Simulation summary

amorphous In2O3, O atom (bonded to 3 In; 2.76 Å from the defect) at interstitial H (charge -1; as H on metal; nearest metals In at 1.9 Å, In at 2.0 Å, In at 2.9 Å, In at 3.1 Å and In at 3.1 Å)
functional: r2SCAN
remark: such values missed their lab check; a learned potential made the glass; usually not the lowest form at this charge
electric quadrupole coupling constant C_Q of the O-17 nucleus: 5.23 MHz
EFG asymmetry parameter η: 0.43

a-InGaZnO<sub>4</sub> model prepared by cooling at 3 K/ps, O atom (bonded to 2 In and 2 Ga; to 2 In and 1 Ga without the defect; 2.92 Å from the defect) at interstitial H (charge -1; as H on metal; nearest metals In at 1.8 Å, Ga at 2.7 Å, Zn at 2.9 Å, Ga at 2.9 Å and In at 2.9 Å)
functional: r2SCAN
remark: such values missed their lab check; a learned potential made the glass; usually not the lowest form at this charge; includes a lasting rearrangement of the glass
electric quadrupole coupling constant C_Q of the O-17 nucleus: -3.71 MHz
EFG asymmetry parameter η: 0.54

amorphous In-Ga-Zn-O (In:Ga:Zn = 2:2:1), O atom (bonded to 3 In and 1 Zn; 2.64 Å from the defect) at interstitial H (charge -1; as H on metal; nearest metals Zn at 1.6 Å, In at 2.1 Å, Ga at 2.7 Å, In at 2.8 Å and In at 3.3 Å)
functional: LAK on r2SCAN geometries
remark: such values missed their lab check; a learned potential made the glass; usually not the lowest form at this charge; includes a lasting rearrangement of the glass
electric quadrupole coupling constant C_Q of the O-17 nucleus: -2.33 MHz

a-GaZnO (Ga:Zn = 1:2), O atom (bonded to 1 Ga and 3 Zn; 3.80 Å from the defect) (the lower in coupling of 2 such) at interstitial H (charge +1; as a hydroxyl; nearest metals Ga at 2.4 Å, Zn at 2.5 Å, Zn at 2.5 Å, Zn at 2.6 Å and Zn at 2.8 Å)
functional: r2SCAN
remark: such values missed their lab check; a learned potential made the glass; includes a lasting rearrangement of the glass
electric quadrupole coupling constant C_Q of the O-17 nucleus: -2.33 MHz
EFG asymmetry parameter η: 0.61

amorphous In-Ga-Zn-O (In:Ga:Zn = 2:1:2), O atom (neighbours Ga at 1.81 Å (which has 4 O), In at 2.11 Å (5 O), In at 2.16 Å (5 O); 2.63 Å from the defect) at interstitial H (charge -1; as H on metal; nearest metals In at 1.8 Å, In at 2.0 Å, In at 3.0 Å, Ga at 3.0 Å and Zn at 3.2 Å)
functional: HSE06 on r2SCAN geometries
remark: such values missed their lab check; a learned potential made the glass; usually not the lowest form at this charge
electric quadrupole coupling constant C_Q of the O-17 nucleus: 4.41 MHz
EFG asymmetry parameter η: 0.47

amorphous In-Ga-Zn-O (In:Ga:Zn = 2:1:1), O atom (bonded to 2 In and 2 Zn at 2.00 to 2.19 Å), quenched sample no. 4, free of defects
functional: HSE06 on r2SCAN geometries
remark: such values missed their lab check; a learned potential made the glass
electric quadrupole coupling constant C_Q of the O-17 nucleus: 3.15 MHz

amorphous In-Ga oxide (In:Ga = 3:1), O atom (bonded to 1 In and 2 Ga; to 2 In and 2 Ga without the defect; 2.62 Å from the defect) at interstitial H (charge +1; as a hydroxyl; nearest metals Ga at 2.4 Å, In at 2.5 Å, Ga at 2.5 Å, In at 2.5 Å and In at 2.6 Å)
functional: LAK on r2SCAN geometries
remark: such values missed their lab check; a learned potential made the glass; the structure isn't a minimum in HSE06
electric quadrupole coupling constant C_Q of the O-17 nucleus: 4.30 MHz

amorphous In-Ga-Zn oxide (In:Ga:Zn = 5:1:6), O atom (bonded to 2 In and 2 Zn at 1.98 to 2.47 Å), defect-free, quenched sample 1
functional: r2SCAN
remark: such values missed their lab check; a learned potential made the glass; the sign means little, as η is near 1
electric quadrupole coupling constant C_Q of the O-17 nucleus: -2.33 MHz
EFG asymmetry parameter η: 0.95

amorphous In-Ga-Zn oxide (In:Ga:Zn = 4:1:1), O atom (bonded to 3 In; to 3 In and 1 Zn without the defect; 2.56 Å from the defect) at an O vacancy (charge +2; the missing O was bonded to 3 In and 1 Zn; nearest metals In at 2.3 Å, In at 2.4 Å, In at 2.4 Å, Zn at 2.7 Å and Ga at 3.6 Å)
functional: r2SCAN
remark: such values missed their lab check; a learned potential made the glass; includes a lasting rearrangement of the glass
electric quadrupole coupling constant C_Q of the O-17 nucleus: 5.40 MHz
EFG asymmetry parameter η: 0.24

amorphous In-Ga-Zn-O (In:Ga:Zn = 4:2:3), O atom (bonded to 2 In and 2 Zn; 3.52 Å from the defect) at an O vacancy (charge 0; the missing O was bonded to 3 In and 1 Zn; nearest metals In at 1.8 Å, Zn at 1.8 Å, In at 2.5 Å, In at 3.1 Å and Zn at 3.6 Å)
functional: HSE06 on r2SCAN geometries
remark: such values missed their lab check; a learned potential made the glass
electric quadrupole coupling constant C_Q of the O-17 nucleus: 3.22 MHz

amorphous In-Ga-Zn oxide (In:Ga:Zn = 3:1:1), O atom (bonded to 3 In; 2.73 Å from the defect) at an O vacancy holding one H (charge -1; as H on metal; the missing O was bonded to 2 In and 2 Zn; nearest metals Ga at 1.6 Å, In at 1.6 Å, Zn at 2.1 Å, Ga at 3.2 Å and Zn at 3.4 Å)
functional: r2SCAN
remark: such values missed their lab check; a learned potential made the glass; it may ionize in a larger cell; metals trap two of the electrons, and in HSE06 such forms are almost never as stable as charge +1
electric quadrupole coupling constant C_Q of the O-17 nucleus: 6.07 MHz
EFG asymmetry parameter η: 0.45

Ga<sub>2</sub>O<sub>3</sub> in the amorphous phase, O atom (bonded to 3 Ga; 3.87 Å from the defect) at an O vacancy holding one H (charge -1; as H on metal; the missing O was bonded to 3 Ga; nearest metals Ga at 1.5 Å, Ga at 1.7 Å, Ga at 2.2 Å, Ga at 2.9 Å and Ga at 3.4 Å)
functional: r2SCAN
remark: such values missed their lab check; a learned potential made the glass; metals trap two of the electrons, and in HSE06 such forms are almost never as stable as charge +1; includes a lasting rearrangement of the glass
electric quadrupole coupling constant C_Q of the O-17 nucleus: 5.16 MHz
EFG asymmetry parameter η: 0.60